Simulation summary

We ran optB86b-vdW on TaNi5 (Cmmm) (remark: doubtful: it includes the strain energy of another functional's geometry) and found that its energy of formation is -0.3 eV/atom.